Relaxed structures from a DFT study of interstitial H in ZnSe (F-43m)

They can include metastable forms, forms that only their symmetry keeps from distorting, and reference structures, such as a clean host or a free molecule. Many lattices were held, and may come from another functional. Learned potentials proposed many of the starting structures, and made any amorphous part.

A supercell with the defect (1 H, 108 Se and 108 Zn atoms, charge -1), relaxed in r2SCAN:
217
Lattice="0 16.9995 0 -16.9995 0 0 0 0 16.9995" pbc="T T T"
Zn -5.665 0.007 0.003
Zn -14.17 2.826 0.003
Zn -8.502 2.831 -0.001
Zn -16.997 5.667 0
Zn -11.337 5.671 0
Zn -14.17 8.513 0.002
Zn -11.345 11.333 0.002
Zn -5.667 11.33 0
Zn -11.334 16.992 -0.001
Zn -16.953 11.392 0.065
Zn -14.224 14.113 0.059
Se -1.462 15.619 1.315
Se -15.583 1.412 1.416
Se -9.919 1.417 1.411
Se -4.258 1.436 1.409
Se -12.748 4.249 1.413
Se -7.092 4.257 1.413
Se -1.416 4.251 1.413
Se -15.579 7.08 1.412
Se -9.925 7.091 1.415
Se -4.253 7.08 1.414
Se -12.767 9.934 1.424
Se -7.088 9.911 1.414
Se -1.405 9.888 1.382
Se -9.918 12.747 1.417
Se -4.251 12.738 1.415
Se -12.746 15.574 1.402
Se -7.098 15.583 1.398
Se -15.684 12.854 1.517
Zn -14.135 0.005 2.823
Zn -8.501 -0.002 2.83
Zn -11.328 2.84 2.834
Zn -5.67 2.839 2.828
Zn -0.005 2.829 2.839
Zn -14.165 5.663 2.832
Zn -8.507 5.671 2.829
Zn -2.836 5.663 2.833
Zn -11.348 8.513 2.829
Zn -5.682 8.488 2.837
Zn 0 8.501 2.832
Zn -2.863 11.246 2.8
Zn -8.501 11.33 2.836
Zn -14.23 11.392 2.787
Zn -5.699 14.148 2.82
Zn -11.342 14.166 2.837
Zn -2.836 16.978 2.833
Zn -0.379 14.491 3.21
Se -7.099 1.432 4.247
Se -15.579 4.25 4.25
Se -12.739 7.073 4.247
Se -1.416 7.08 4.25
Se -15.548 9.887 4.241
Se -9.916 9.911 4.25
Se -1.415 12.514 4.249
Se -12.746 12.732 4.244
Se -9.917 15.582 4.25
Se -4.351 15.62 4.205
Se -12.735 1.431 4.253
Se -1.417 1.426 4.25
Se -9.916 4.255 4.25
Se -4.255 4.251 4.251
Se -7.094 7.073 4.254
Se -4.283 9.888 4.258
Se -7.087 12.734 4.255
H -1.421 15.433 4.255
Se -15.483 15.62 4.295
Zn -2.465 14.482 5.3
Zn -11.332 -0.001 5.669
Zn -5.699 0.005 5.677
Zn -14.16 2.838 5.673
Zn -8.505 2.838 5.669
Zn -2.829 2.831 5.659
Zn -11.324 5.67 5.669
Zn -5.665 5.663 5.669
Zn 0.001 5.665 5.669
Zn -14.151 8.485 5.664
Zn -8.486 8.513 5.671
Zn -2.832 8.501 5.666
Zn -16.967 11.244 5.701
Zn -11.333 11.331 5.661
Zn -5.602 11.394 5.711
Zn -14.135 14.147 5.68
Zn -8.494 14.166 5.664
Zn 0.001 16.977 5.669
Se -4.146 12.857 6.98
Se -15.575 1.436 7.091
Se -9.914 1.417 7.088
Se -4.25 1.413 7.083
Se -7.084 4.249 7.086
Se -12.74 4.257 7.087
Se -1.417 4.25 7.087
Se -15.579 7.08 7.087
Se -9.907 7.092 7.085
Se -4.253 7.081 7.086
Se -12.745 9.911 7.086
Se -7.064 9.936 7.075
Se -1.425 9.888 7.117
Se -15.581 12.738 7.085
Se -9.915 12.747 7.083
Se -12.736 15.583 7.101
Se -7.087 15.574 7.097
Se -1.372 15.62 7.186
Zn -2.877 11.394 8.435
Zn -5.608 14.117 8.439
Zn -14.171 0.007 8.497
Zn -2.844 0.006 8.533
Zn -16.993 2.835 8.505
Zn -11.33 2.833 8.502
Zn -5.663 2.826 8.497
Zn -14.164 5.668 8.503
Zn -8.496 5.672 8.501
Zn -2.835 5.666 8.5
Zn -11.326 8.503 8.503
Zn -5.665 8.515 8.497
Zn -0.003 8.485 8.516
Zn -14.166 11.33 8.5
Zn -8.486 11.334 8.497
Zn -16.985 14.148 8.533
Zn -11.324 14.162 8.505
Zn -8.498 16.992 8.502
Se -12.746 1.42 9.92
Se -7.084 1.417 9.917
Se -1.414 1.432 9.933
Se -4.253 4.249 9.917
Se -15.579 4.257 9.926
Se -9.914 4.254 9.917
Se -12.746 7.086 9.92
Se -7.08 7.09 9.913
Se -1.42 7.073 9.928
Se -15.579 9.91 9.921
Se -9.91 9.921 9.916
Se -4.241 9.936 9.897
Se -12.746 12.746 9.919
Se -1.422 12.734 9.921
Se -7.068 12.757 9.901
Se -15.564 15.583 9.932
Se -9.914 15.582 9.924
Se -4.263 15.574 9.921
Zn -16.997 -0.002 11.332
Zn -11.331 0 11.334
Zn -14.163 2.834 11.337
Zn -8.499 2.834 11.331
Zn -2.835 2.839 11.341
Zn -16.996 5.672 11.343
Zn -11.333 5.667 11.336
Zn -5.665 5.669 11.331
Zn -14.164 8.502 11.338
Zn -8.498 8.502 11.33
Zn -2.839 8.512 11.318
Zn -11.331 11.333 11.337
Zn -5.662 11.337 11.319
Zn -0.002 11.329 11.334
Zn -14.159 14.162 11.344
Zn -8.492 14.158 11.323
Zn -2.832 14.163 11.327
Zn -5.669 16.994 11.331
Se -9.916 1.421 12.75
Se -4.254 1.417 12.748
Se -7.084 4.254 12.748
Se -1.417 4.255 12.75
Se -9.916 7.086 12.749
Se -4.252 7.091 12.74
Se -7.082 9.921 12.744
Se -1.417 9.91 12.749
Se -4.25 12.746 12.747
Se -9.916 12.751 12.749
Se -7.091 15.582 12.747
Se -1.417 15.582 12.75
Se -15.578 1.417 12.752
Se -12.748 4.255 12.752
Se -15.58 7.091 12.759
Se -12.749 9.919 12.754
Se -15.582 12.747 12.752
Se -12.742 15.583 12.752
Zn -8.502 0 14.167
Zn -2.835 -0.001 14.166
Zn -11.336 2.836 14.168
Zn -5.668 2.835 14.163
Zn 0.001 2.837 14.161
Zn -14.163 5.669 14.169
Zn -8.501 5.669 14.166
Zn -2.839 5.671 14.155
Zn -16.996 8.513 14.18
Zn -11.334 8.502 14.169
Zn -5.671 8.502 14.161
Zn -14.166 11.337 14.179
Zn -8.502 11.331 14.164
Zn -2.831 11.331 14.163
Zn -11.343 14.157 14.175
Zn -5.674 14.161 14.155
Zn -0.002 14.166 14.174
Zn -14.164 16.993 14.169
Se -12.748 1.417 15.582
Se -7.088 1.42 15.579
Se -1.419 1.432 15.567
Se -15.58 4.249 15.581
Se -9.918 4.253 15.582
Se -4.254 4.257 15.574
Se -12.751 7.089 15.585
Se -7.087 7.087 15.579
Se -1.413 7.072 15.571
Se -15.59 9.934 15.6
Se -9.921 9.92 15.583
Se -4.252 9.911 15.578
Se -7.086 12.746 15.58
Se -1.411 12.733 15.579
Se -12.763 12.756 15.597
Se -15.568 15.573 15.579
Se -9.919 15.582 15.575
Se -4.268 15.583 15.568
Zn -16.99 0.005 16.967
Zn -2.84 2.836 16.996
Zn -5.67 5.668 16.997
Zn -8.505 8.503 16.997
Zn -2.83 8.487 16.986
Zn -2.848 14.146 16.967
Zn -8.51 14.163 16.993
